First-principles data

formula	space group	theory	result
Cu2IrSc6	No. 71	r2SCAN	ΔE_f -0.4 eV/atom
FeCoIrGa	F-43m	r2SCAN	⟨V_Bader⟩(Fe) 10.0 Å³; ⟨V_Bader⟩(Co) 11.3 Å³; ⟨V_Bader⟩(Ir) 19.1 Å³; ⟨V_Bader⟩(Ga) 10.8 Å³